DFT results

a-SiO2 with a surface Si-CH3 concentration of 4.1 × 10¹⁴ cm⁻², etch step (*O)3Si(CH3) + HF(g) + H2O(g) → (*O)3SiF + CH4(g) + H2O(g) (HF replacing CH3, with H2O as the proton's relay), Si site with initial Si-O bond lengths of 1.61, 1.64 and 1.66 Å and Si-C of 1.84 Å, cleavage of the 1.84 Å bond, 1.45 nm² surface cell by rev-vdW-DF2//r²SCAN+rVV10 (remark: not checked against measurements; one patch of a glass that a learned potential made; one site of one small amorphous model) -> E_coads (both molecules before reaction, negative when bound) -0.96 eV
H-terminated Si(110) (one H per surface Si atom), etch step (*Si)(*SiH)2SiH + H2O(g) + H2O(g) → (*Si)(*SiH)2Si(OH) + H2(g) + H2O(g) (H2O replacing H, with a second H2O as the proton's relay), in-plane cell area of 1.25 nm² by HSE06-D3(BJ)//r²SCAN+rVV10 with a CCSD(T) cluster correction (remark: not checked against measurements) -> E_coads (both molecules before reaction, negative when bound) -0.46 eV, net energy change from isolated reactants to isolated products -0.54 eV, energy change on forming the adsorbed products from the separated reactants -0.83 eV, ΔE for desorbing both volatile reaction products 0.29 eV